crystal & symmetry & case & theory & remark & result \\
\hline
β-brass (CuZn) & Pm-3m, no. 221 & iron substitutional on copper (FeCu), with 6.25% iron & PBEsol & - & density of states within about 0.4 eV of the Fermi level 0.291 states/eV per atom; spin polarisation near the Fermi level -12.07 %; net spin moment of the cell 1.348 μB; largest spin moment on one atom 1.850 μB \\
Si5CGe4 (100) surface & Imm2, no. 44 & 7.5 Å slab & PBE & doubtful: it includes the strain energy of another functional's geometry & surface energy 1.00 J/m2 \\
ordered MoS0.5Te1.5 & P3m1, no. 156 & neutral molybdenum-site vacancy (VMo) (next to 3 S and 3 Te), 24-atom host supercell & PBEsol0 & doubtful: the moment doesn't fit the electron count, so bands are partly filled on this k-mesh & calculated gap between filled and empty levels 0.000 eV; net spin moment of the cell 1.5 μB; largest spin moment on one atom 0.423 μB \\
HfTaSe4 & P2/m & sheet, 1 layer & PBE+D3(BJ) & - & work function 4.77 eV \\
zirconium disulfide (ZrS2) & P2_1/c, no. 14 & (001)-oriented surface, 12.4 Å slab & PBEsol & - & electron affinity 4.47 eV \\
IrPtO4 & Cmmm, no. 65 & - & PBEsol & - & density of states within about 0.4 eV of the Fermi level 0.545 states/eV per atom \\
α-sodium metavanadate (001) surface & - & 5.5 Å slab & PBEsol & - & surface energy 0.35 J/m2 \\
InGaO3 & R32, no. 155 & zirconium substitutional on indium (ZrIn), substituted fraction x = 1/8 & PBE & - & lattice constant a 5.361 Å; lattice constant c 14.20 Å; mean distance from the doped site to its 6 nearest neighbours 2.136 Å; change in volume per atom 1.192 % \\